Formula	Space group	Case	Theory	Remark	Result
nevskite (BiSe)	P-3m1	-0.75% uniaxial strain along [1-100]	GFN1-xTB (tight binding)	-	energy difference ΔE with respect to the unstrained lattice 0.245 meV per atom; uniaxial normal stress (compression negative) -0.390 GPa
Ta2Mo9	C2/m	+0.75% shear strain between [001] and [010]	EAM (force field)	-	energy difference ΔE with respect to the unstrained lattice 0.304 meV per atom; tangential stress 0.815 GPa
Mo3Te4	No. 148	+1.6% biaxial (11-20) strain at constant perpendicular cell length	DFT (r2SCAN)	-	energy difference ΔE with respect to the unstrained lattice 3.293 meV per atom; ⟨σ∥⟩ (tension positive) 1.196 GPa
lanthanum yttrium oxide	No. 74	(100) biaxial strain, ε = +1%	PET-OMat-S (machine-learned potential)	-	energy difference ΔE with respect to the unstrained lattice 2.480 meV per atom; ⟨σ∥⟩ (tension positive) 2.497 GPa
AlInBi4Se8	P2/m	-2% uniaxial strain along [100]	CHGNet 0.3.0 (machine-learned potential)	-	energy difference ΔE with respect to the unstrained lattice 0.657 meV per atom; uniaxial normal stress (compression negative) -0.366 GPa
L21-TiNi2Al	-	(001) biaxial strain, ε = +1.6%	MACE-MPA-0 (machine-learned potential)	-	energy difference ΔE with respect to the unstrained lattice 2.646 meV per atom; ⟨σ∥⟩ (tension positive) 2.160 GPa
Ti3InN	No. 221	(111) biaxial strain, ε = -2.4%	DFT (PBEsol)	-	energy difference ΔE with respect to the unstrained lattice 11.38 meV per atom; ⟨σ∥⟩ (tension positive) -5.536 GPa
TiTaCu5Pt	No. 25	(001) biaxial strain, ε = -2.4%	DFT (r2SCAN)	doubtful	energy difference ΔE with respect to the unstrained lattice 11.57 meV per atom
SrNiGe2	No. 63	(010) biaxial strain, ε = -1.2%	PET-OMat-S (machine-learned potential)	-	energy difference ΔE with respect to the unstrained lattice 2.042 meV per atom; ⟨σ∥⟩ (tension positive) -1.337 GPa
Mo3S2Se4	No. 8	(001) biaxial strain, ε = +1.5%	rev-vdW-DF2	-	energy difference ΔE with respect to the unstrained lattice 2.908 meV per atom; ⟨σ∥⟩ (tension positive) 1.691 GPa
H4FeO2Cl2	C2/m	+3% uniaxial strain along [001], other dimensions held	vdW-DF-cx	doubtful	energy difference ΔE with respect to the unstrained lattice 1.662 meV per atom
wurtzite CdSe	P63mc	+6.75% shear strain between [11-20] and [0001]	DFT (LDA)	-	energy difference ΔE with respect to the unstrained lattice 5.289 meV per atom; tangential stress 0.925 GPa
RhBiSe	No. 198	(111) biaxial strain, ε = +2%	SevenNet-l3i5 (machine-learned potential)	-	energy difference ΔE with respect to the unstrained lattice 6.716 meV per atom; ⟨σ∥⟩ (tension positive) 2.421 GPa
Ti2Ta2Nb2C3	C2/m	+0.75% biaxial strain in the (001) plane	SevenNet-0 (machine-learned potential)	-	energy difference ΔE with respect to the unstrained lattice 1.616 meV per atom; ⟨σ∥⟩ (tension positive) 2.451 GPa
wolframite-type MgWO4	P2/c	-1% uniaxial strain along [010]	TM	-	energy difference ΔE with respect to the unstrained lattice 0.664 meV per atom; uniaxial normal stress (compression negative) -1.728 GPa
Ga6AlPSb6	No. 44	(001) biaxial strain, ε = -2%	PET-OMat-S (machine-learned potential)	-	energy difference ΔE with respect to the unstrained lattice 5.977 meV per atom; ⟨σ∥⟩ (tension positive) -1.723 GPa
ordered Hf0.5Ti0.5Si2	No. 22	+2.4% biaxial (001) strain at constant perpendicular cell length	DFT (r2SCAN)	doubtful	energy difference ΔE with respect to the unstrained lattice 16.70 meV per atom
SrPd2In	No. 51	(001) biaxial strain, ε = +2%	PET-MAD-S 1.6 (machine-learned potential)	-	energy difference ΔE with respect to the unstrained lattice 5.950 meV per atom; ⟨σ∥⟩ (tension positive) 1.953 GPa
bismuth oxyselenide	No. 139	+1.5% [100] uniaxial strain	DFT (LDA)	-	energy difference ΔE with respect to the unstrained lattice 1.593 meV per atom; uniaxial normal stress (compression negative) 1.890 GPa
cubic tin telluride	-	+1% [111] uniaxial strain	vdW-DF-cx	-	energy difference ΔE with respect to the unstrained lattice 0.315 meV per atom; uniaxial normal stress (compression negative) 0.296 GPa
alpha-Ga4GeO8	-	-3% [010] uniaxial strain	MACE-MPA-0 (machine-learned potential)	-	energy difference ΔE with respect to the unstrained lattice 8.559 meV per atom; uniaxial normal stress (compression negative) -8.147 GPa
WGaP	No. 5	(001) biaxial strain, ε = +4.5%	MACE-MPA-0 (machine-learned potential)	-	energy difference ΔE with respect to the unstrained lattice 35.96 meV per atom; ⟨σ∥⟩ (tension positive) 8.438 GPa
In3S4	Cmmm	-3% uniaxial strain along [010]	BEEF-vdW	doubtful	energy difference ΔE with respect to the unstrained lattice 6.166 meV per atom
La4Ni3PtO10	No. 2	-3% biaxial (001) strain at constant perpendicular cell length	DFT (PBEsol)	doubtful	energy difference ΔE with respect to the unstrained lattice 29.34 meV per atom; ⟨σ∥⟩ (tension positive) -13.59 GPa